formula  case  functional  remark  result
regular Si atom (as a self-trapping site) near the interface of amorphous HfO2 on amorphous SiO2  site in the amorphous SiO2 film, 2.2 Å off interface 1, CN = 4 (O)  HISS  one site in one model; a metastable level in HSE06; the same calculation in HSE06 missed its lab check  (-1/-2) charge transition level above the VBM of amorphous HfO2 6.14 eV
an O vacancy near the interface of amorphous HfO2 on amorphous Al2O3  4.1 Å into the amorphous HfO2 from interface 1, at a site bonded to 3 Hf  TASK  one site in one model; the glass itself may hold the carrier; the same calculation in HSE06 missed its lab check  (0/-1) charge transition level above the VBM of amorphous HfO2 4.48 eV; (-1/-2) charge transition level above the VBM of amorphous HfO2 4.64 eV